Calculated properties

HSE06-D3(BJ)//r²SCAN+rVV10 run on surface-fluorinated α-Al2O3(0001), 10.2 F nm⁻², ligand transfer F* + SiCl2(CH3)2 → Cl* + SiFCl(CH3)2, which hands Cl to a top Al atom (originally bonded to 2 O and 2 F), 1.37 nm² supercell (remark: r2SCAN+rVV10 missed its lab check on barriers; a more strongly bound state lies off this path; the starting site has a lower form) finished: overall barrier (largest rise from any state to a later one, desorption included) = 0.53 eV
r²SCAN+rVV10 on rescaled rev-vdW-DF2 geometries run on N diffusion from a deeper to a shallower site at Si/Ti-terminated TiSi(210), axes b < c < a, the most weakly bound atom of an adsorbed layer of 10.3 N atoms/nm² (10 per cell), with the others left on the surface, from its most stable site up to 2.15 Å deep to that on the surface (remark: not checked against measurements; the layer reconstructs the surface, and other reconstructions may be lower) finished: overall barrier (without zero-point energy) = 2.01 eV